{"formula": "SiWO5", "sg": "Pm", "case": "+0.5% biaxial strain in the (001) plane", "xc": "rev-vdW-DF2", "remark": "doubtful", "direction-averaged hole mass m_h (harmonic mean) [m₀]": 4.799}
{"formula": "In2Cu3ScO6", "sg": "C2/m", "case": "-2.25% axial strain along [100] at fixed cross-section", "xc": "DFT-PBE", "remark": "doubtful", "direction-averaged hole mass m_h (harmonic mean) [m₀]": 3.247, "strain-induced change in total energy [meV atom⁻¹]": 7.250}
{"formula": "InBN2", "sg": "P3m1", "xc": "DFT-PBE", "direction-averaged hole mass m_h (harmonic mean) [m₀]": 0.388}
{"formula": "B3N2P", "sg": "Cm", "case": "ε_[010] = -1.2%, uniaxial", "xc": "GFN1-xTB (tight binding)", "remark": "doubtful", "direction-averaged hole mass m_h (harmonic mean) [m₀]": 0.791}
{"formula": "super-tetragonal FeBiO3", "case": "biaxially strained by +1.6% in the (001) plane, cell otherwise fixed", "xc": "LDA+U", "direction-averaged hole mass m_h (harmonic mean) [m₀]": 2.337, "maximum site-projected spin moment [Bohr magnetons]": 3.994, "experimental value": "unstrained FeBiO3 (R3c): ordered moment 3.75 μB (for Fe)"}
{"formula": "SnSiC2", "sg": "P3m1", "xc": "DFT-PBEsol", "direction-averaged hole mass m_h (harmonic mean) [m₀]": 0.468, "G_VRH [GPa]": 116.4, "Young's modulus E in the Hill approximation [GPa]": 284.2, "second-order elastic constant C11 [GPa]": 334.4, "second-order elastic constant C12 [GPa]": 95.85}
{"formula": "8H-ZnS", "case": "under biaxial strain of -2% in the (0001) plane", "xc": "GLLB-SC", "direction-averaged hole mass m_h (harmonic mean) [m₀]": 0.480, "experimental value": "unstrained ZnS (phase not stated): hole mass 0.59 m_e"}
{"formula": "SnTiBa2O6", "sg": "P4/mmm", "case": "biaxially strained by +2% in the (110) plane, cell otherwise fixed", "xc": "DFT-r2SCAN", "remark": "doubtful", "direction-averaged hole mass m_h (harmonic mean) [m₀]": 1.221}